First-principles data

CaZnSeTe (space group R3m), at 1.5 GPa by DFT (PBEsol) → volume strain ε$_{V}$ -2.633 %
GeWO$_{5}$ (space group I4mm), at 1.5 GPa by DFT (PBEsol) → volume strain ε$_{V}$ -1.079 %
Au$_{2}$AgIn$_{2}$ (space group P3m1), at 2 GPa by PBE+D3(BJ) → volume strain ε$_{V}$ -2.665 %
Sr$_{3}$Ti$_{2}$ZrO$_{9}$ (space group P4/mmm), at 4 GPa by DFT (PBE) → volume strain ε$_{V}$ -2.323 %
SnGe$_{2}$SiO$_{8}$ (space group P3), at 10 GPa by DFT (PBE) → volume strain ε$_{V}$ -16.35 %
In$_{2}$AlGaO$_{6}$ (space group R3), at 6 GPa by DFT (PBEsol) → volume strain ε$_{V}$ -3.188 %
HfSe$_{2}$ (hafnium diselenide) (space group P4$_{2}$/nmc), at 0.5 GPa by DFT (PBE) → volume strain ε$_{V}$ -0.630 %
CsLiZnF$_{4}$ (space group P4/mmm), at 2 GPa by r2SCAN meta-GGA → volume strain ε$_{V}$ -4.685 %
Cs2SrV4O12 (space group P4/mmm), at 6 GPa by DFT (PBEsol) → volume strain ε$_{V}$ -8.518 %
Ga3B3N5As (space group P3m1), at 2 GPa by r2SCAN+rVV10 → volume strain ε$_{V}$ -1.562 %
Pb3Sn2ZnS6 (space group P4mm), at 0.5 GPa by r2SCAN meta-GGA → volume strain ε$_{V}$ -1.139 %
NaZn$_{2}$ (space group P6/mmm), at 4 GPa by DFT (PBEsol) → volume strain ε$_{V}$ -8.812 %
Ga2AlP2As (space group P3m1), at 4 GPa by DFT (PBEsol) → volume strain ε$_{V}$ -4.429 %
AuLi7O4 (space group R-3m), at 4 GPa by DFT (PBE) → volume strain ε$_{V}$ -6.430 %
BaSnZr$_{2}$O$_{6}$ (space group P4/mmm), at 4 GPa by DFT (PBEsol) → volume strain ε$_{V}$ -2.262 %
Ba$_{3}$SnTi$_{2}$O$_{9}$ (space group P4/mmm), at 16 GPa by DFT (PBE) → volume strain ε$_{V}$ -8.227 %